ωB97M(2)//PBE0-D3(BJ) gives the gas-phase reaction InH2(iPr) → InH + C3H8 (remark: not checked against measurements) a ΔrH(298 K) of -36.5 kJ/mol.
r2SCAN-D4//ωB97X-D3(BJ) predicts that the gas-phase abstraction SiHCl3 + CH3 → SiHCl2 + CH3Cl has a reaction enthalpy ΔH_r (298 K) of 114.8 kJ/mol.
CCSD(T)//PBE0-D3(BJ) gives the gas-phase reaction Mo((CH3)3CN)2Cl2 → Mo(CH3C(CH3)N)((CH3)3CN)Cl2 + CH3 (remark: not checked against measurements) a heat of reaction, ΔH, at 298 K of 274.4 kJ/mol.
r2SCAN-D4//ωB97X-D3(BJ) gives the gas-phase reaction NbI5 + HCl → NbClI4 + HI (remark: the same calculation in ωB97M-V missed its lab check on transition metals' reaction enthalpies) a reaction enthalpy ΔH_r (298 K) of -13.4 kJ/mol.
PBE0-D3(BJ)//ωB97X-D3(BJ) gives the gas-phase reaction MoOCl4 + Si(OH)(CH3)(OSiH3)2 → Mo(OSi(CH3)(OSiH3)2)(OH)Cl4 (second reactant: a molecular model of a silanol beside a methyl; surface modeled: a low-k organosilicate) (remark: not checked against measurements) a reaction enthalpy ΔH_r (298 K) of 20.1 kJ/mol.
PBE0-D3(BJ)//ωB97X-D3(BJ) predicts that the gas-phase ligand exchange Pt(CH3)2(cod) + AlCl3 → Pt(CH3)(cod)Cl + Al(CH3)Cl2 (cod: 1,5-cyclooctadiene) (remark: not checked against measurements) has a reaction enthalpy ΔH_r (298 K) of 12.8 kJ/mol.
CCSD(T)//PBE0-D3(BJ) gives the gas-phase reaction Ti(NHMe)4 → TiH(NHMe)3 + HN=CH2 (remark: not checked against measurements) a ΔrH(298 K) of 201.4 kJ/mol.
ωB97M(2)//PBE0-D3(BJ) gives the gas-phase reaction V(NHtBu)4 → V(NH2)(NHtBu)3 + Me2C=CH2 (remark: not checked against measurements) a ΔrH(298 K) of 82.1 kJ/mol.